Calculated properties

| compound | theory | result |
|---|---|---|
| ZrS (001) [P4/nmm]/ZrGe2 (001) [Cmcm] stack | r2SCAN+rVV10 | work of separation W_sep 1.20 J m⁻²; shortest interatomic distance across the interface 2.54 angstrom; work function of the film minus that of the substrate -0.90 eV |
| SrZrO3 (110) [Pm-3m]/InGaP2 (100) [P-4m2] [zincblende (110)] stack | r2SCAN+rVV10 | work of separation W_sep 1.42 J m⁻²; shortest interatomic distance across the interface 1.89 angstrom; interface dipole -1.18 eV |